Computed values

cadmium nickel oxide (CdNi2O4) (I4_1/a, No. 88) (transition: Curie) was studied in PBE+U linear response, Monte Carlo, where its Curie temperature by linear response equals 81 K.
Pd2In3 (P-3m1) was studied in r2SCAN meta-GGA, where its bulk modulus equals 106 GPa.
tungsten manganese boride (W3MnB4) (Imm2, No. 44) was studied in GGA-PBEsol, where its magnetic moment equals 0.00 μB per atom.
Within r2SCAN meta-GGA, K2(OH)Br (P2_1/m, No. 11) is found to have a volume of 22.9 Å³ per atom.
lithium chromium molybdenum oxide (Li4Cr3MoO8) (R-3m, No. 166) (transition: Curie) was studied in r2SCAN linear response, where its mean-field Curie temperature by linear response equals 616 K, its magnon bandwidth by linear response equals 223 meV and its spin-wave stiffness by linear response equals 151 meV Å².
Tl3Sb2O4F (Cm, No. 8) was studied in vdW-DF-cx, where its volume equals 20.8 Å³ per atom.
Within r2SCAN meta-GGA, potassium sodium zinc arsenide (K2Na2ZnAs2) (R-3m, No. 166) is found to have a formation energy of -0.55 eV per atom.
Within r2SCAN+U, Na2MnTeO6 (P-31c, No. 163) is found to have a magnetic moment of 0.00 μB per atom.